First-principles data

Compound  Space group  System  Theory  Result
CsSi3P2  C2/m, monoclinic  -  r²SCAN+rVV10  mean surface energy of the equilibrium shape 0.52 J/m²; share of the equilibrium shape on its main form of face 59 %; flatness of the equilibrium shape 2.73; elongation of the equilibrium shape 1.1; sphericity of the equilibrium shape 0.75; formation energy of a 5 nm particle -0.204 eV per atom
Zn2B9N9  P-62m  no spin  r²SCAN  volume 11.0 Å³ per atom